Simulation summary

amorphous indium gallium oxide (2:1 In:Ga) with one O replaced by F by DFT-r2SCAN (remark: a learned potential made the glass; not checked against measurements; the sites that gave a value needn't be typical; some of the neutral vacancies are shallow in r2SCAN, and may ionise in a larger cell) -> standard deviation over sites of the Fermi level, counted upwards from the conduction band minimum, at which the ion takes two electrons and parts into a neutral O vacancy and a distant ion (charge +1) 0.11 eV